Calculated properties

formula & space group & case & functional & result \\
\hline
Zr$_2$Ti$_2$GeSi & No. 99 & (001)-plane biaxial strain: -1% & OFR2 & density of electronic states g(E) within roughly 0.2 eV on either side of the Fermi level 0.845 states/eV per atom; total energy per atom referenced to zero strain 3.101 meV/atom; mean in-plane normal stress in the tension-positive convention -2.781 GPa \\
L11 AuCu & - & - & DFT-PBEsol & in-plane ρλ product 7.580 10⁻¹⁶ Ω m²; out-of-plane (c-axis) ρλ product 8.200 10⁻¹⁶ Ω m² \\
Ag$_2$ZnGa & No. 119 & - & DFT (LDA) & density of electronic states g(E) within roughly 0.2 eV on either side of the Fermi level 0.305 states/eV per atom; average Fermi velocity 9.162 10⁵ m/s \\
Hf$_3$ZrCN$_2$ & No. 107 & - & DFT-PBEsol & computed E$_g$ 0.00 eV \\